At the r2SCAN+rVV10 level, the reaction N-H* + Hf(NMe2)4 → N-Hf(NMe2)3* + HNMe2 (first ligand exchange) on θ-TaN(0001) terminated by a full layer of NH at the sites of the next N layer (surface supercell of 0.89 nm²) (remark: crowded by its periodic images; its electronic state is in doubt) shows a QTAIM (Bader) charge of the reacting H atom at the transition state of 0.48 e and a QTAIM (Bader) charge of the reacting Hf atom at the transition state of 2.49 e.